First-principles data

We ran harmonic transition-state theory on r2SCAN+rVV10//rev-vdW-DF2 on the reaction Me-amd* → CH3CNCH3* + CH3N* on Al-terminated NiAl(100) (Me-amd: N,N'-dimethylacetamidinate) (remark: the same calculation in rev-vdW-DF2 missed its lab check on barriers) and found that its log10 of the forward rate constant in s⁻¹ (200 °C) is 11.2, its log10 of the forward rate constant in s⁻¹ (300 °C) is 11.6, its log10 of the forward rate constant in s⁻¹ (400 °C) is 11.9 and its log10 of the backward rate constant in s⁻¹ (300 °C, per site at unit coverages) is 8.7. We ran PBEsol on HSE06 geometries on a sulfur–indium defect pair (SO–InGa) in β-gallium sesquioxide (No. 12) (charge +1, spin 1/2, on the O site with 3 Ga at a mean 1.91 Å and the Ga site with 6 O at a mean 2.00 Å, about C1 symmetry, nucleus: O with 3 Ga at 1.89 to 2.09 Å, 2.39 Å from the atom with the most spin) (remark: this charge is never the stable one; the sign means little, as η is near 1) and found that its quadrupole coupling eQVzz/h of ¹⁷O is 3.87 MHz.